Computed values

With r2SCAN meta-GGA, we obtain for Na$_2$La$_4$Ta$_2$S$_{11}$O (P1, no. 1) (pressure: 6 GPa) a calculated electronic band gap of 1.5 eV. With r2SCAN+SOC, we obtain for ScCu$_5$ (F$\bar{4}$3m, no. 216) a calculated electronic band gap of 0.0 eV. Calculations on ZnHgO$_2$ (C2/c, no. 15) (under biaxial strain of -4.5% in the (001) plane, other dimensions fixed) with DD-PBE0 yield a calculated electronic band gap of 2.5 eV. Calculations on SrCaI$_4$ (P2/m, no. 10) (ε$_{biax}$ = -2% in the (100) plane) with r2SCAN-L yield a calculated electronic band gap of 3.9 eV. With HSE06 hybrid DFT, we obtain for CuPt$_3$ (P4/mmm, no. 123) a calculated electronic band gap of 0.0 eV. With HSE06 hybrid DFT, we obtain for Li$_2$ZnBr$_3$Cl (Cm, no. 8) a calculated electronic band gap of 5.1 eV. As measured, Al0.5In0.5N (alloy, wurtzite, P63mc) has an optical gap of 2.56 eV (film, sputtered on sapphire, degenerate n-type 10^20-10^21 cm-3, Burstein-Moss shifted). Calculations on InAlN$_2$ (R3m, no. 160) (ε$_{biax}$ = -1.6% in the (10$\bar{1}$0) plane) with WC yield a calculated electronic band gap of 0.8 eV. Calculations on TiMoSi$_2$ (Immm, no. 71) with HSE12+SOC yield a calculated electronic band gap of 0.0 eV. Calculations on AuAlS2 (R-3m) with r2SCAN meta-GGA yield a calculated electronic band gap of 2.0 eV. Calculations on TaZr$_2$TiN$_4$ (Cmmm, no. 65) with HSE06 hybrid DFT yield a calculated electronic band gap of 0.0 eV. With r2SCAN meta-GGA, we obtain for NaRhS2 (P-3m1) (+1% uniaxial strain along [11-20]) a calculated electronic band gap of 1.2 eV. Experiment gives Zn0.6Mg0.4O (alloy, wurtzite, P63mc) an optical gap of 4.35 eV (film, 298 K, approximate, excitonic absorption edge, barrier layers, optical transmittance). Calculations on Mg$_2$Zn$_3$O$_5$ (I$\bar{4}$m2, no. 119) (pressure: 6 GPa) with r2SCAN meta-GGA yield a calculated electronic band gap of 2.0 eV.